DFT results

Calculations on HgGa4As4S in Cm with r2SCAN+rVV10 yield a calculated band gap of 0.77 eV.